DFT results

Q: What does r2SCAN+rVV10 with HSE06 band edges give for Nb$_2$O$_5$(100) on an AlF$_3$(0001) substrate?
A: The valence-band edge of Nb$_2$O$_5$ above that of AlF$_3$ is 3.82 eV and the conduction-band edge of Nb$_2$O$_5$ above that of AlF$_3$ is -2.82 eV.

Q: What does r2SCAN+rVV10 with HSE06 band edges give for monolayer BiOBr on W(100) (remark: this method failed a lab check: a barrier's change between two contacts, against spectra)?
A: The Φ$_{Bp}$ is 3.825 eV.

Q: What does r2SCAN+rVV10 give for CuAu$_3$(100) on top of BaZnF$_4$(010)?
A: The d$_{min}$ (film–substrate) is 2.26 Å and the interfacial dipole energy is 0.92 eV.

Task: estimate the r2SCAN+rVV10 with HSE06 band edges result for SrCN$_2$(01$\bar{1}$2) on a ZnF$_2$(100) substrate.
Answer: valence-band edge of SrCN$_2$ above that of ZnF$_2$ 3.01 eV and conduction-band edge of SrCN$_2$ above that of ZnF$_2$ 1.27 eV

Task: estimate the r2SCAN+rVV10 result for NiAl(110) on top of ZnV$_2$O$_6$(001).
Answer: d$_{min}$ (film–substrate) 1.81 Å and interfacial dipole energy 0.28 eV

Q: What does r2SCAN+rVV10 with HSE06 band edges give for Re(0001) on CaO(110) (rock salt structure)?
A: The Φ$_{Bn}$ is 1.78 eV.

Task: estimate the r2SCAN result for the Hf$_2$Si/Si(111) metal-semiconductor junction, with interfacial Au.
Answer: specific interface energy γ$_i$ 0.83 J/m^2

Q: What does r2SCAN+rVV10 with HSE06 band edges give for In(101) deposited on Ta$_2$O$_5$(100) (remark: this method failed a lab check: a barrier's change between two metals on one substrate)?
A: The Φ$_{Bn}$ is 0.25 eV and the Φ$_{Bp}$ is 4.44 eV.

Q: What does r2SCAN give for Si(111)/Er$_3$Si$_5$(0001) heterointerface with Al atoms occupying Si sites (incorporated dose: 0.65x10^14 at/cm2) (remark: an idealized interface; this method failed its lab check)?
A: The change in n-type Schottky barrier height (doped − undoped) is 0.11 eV.

Q: What does r2SCAN give for the HfC/4H-SiC(0001) metal-semiconductor junction?
A: The specific interface energy γ$_i$ is 1.66 J/m^2.

Task: estimate the r2SCAN+rVV10 result for Si$_2$CN$_4$(100) on top of La$_2$SiO$_5$(010).
Answer: work of interfacial separation 1.30 J/m^2, d$_{min}$ (film–substrate) 1.65 Å and interfacial dipole energy 1.51 eV

Q: What does r2SCAN give for the Au/BP(110) metal-semiconductor junction?
A: The specific interface energy γ$_i$ is 1.49 J/m^2.

Task: estimate the r2SCAN with hybrid band edges result for Ti$_{0.8}$La$_{0.2}$O$_{1.38}$N$_{0.35}$ in contact with 4H-SiC (remark: a learned potential made the glass).
Answer: valence-band edge of 4H-SiC above that of Ti$_{0.8}$La$_{0.2}$O$_{1.38}$N$_{0.35}$ 1.20 eV

Task: estimate the r2SCAN+rVV10 result for P63/mmc PtSn(10-10) on P4/nmm HfSiS(001).
Answer: work of interfacial separation 0.48 J/m^2, d$_{min}$ (film–substrate) 2.64 Å and interfacial contact potential -0.13 eV

Q: What does r2SCAN give for Te impurity on the Si site at the interface between C54-phase TiSi$_2$(111) and Si(001) (incorporated dose: 0.56x10^14 at/cm2) (remark: an idealized interface; this method failed its lab check)?
A: The segregation energy from bulk Si is -2.05 eV, the segregation energy from bulk C54-TiSi$_2$ is -1.25 eV and the change in n-type Schottky barrier height (doped − undoped) is -0.04 eV.

Task: estimate the r2SCAN+rVV10 result for the Cd(0001)/Li$_2$O(110) interface (remark: this method failed a lab check: a work of adhesion's change between two substrates).
Answer: work of separation (WoS) 0.75 J/m^2, work of adhesion (limited to the metal's work of cohesion) 0.75 J/m^2 and equilibrium wetting angle θ$_{eq}$ 51 deg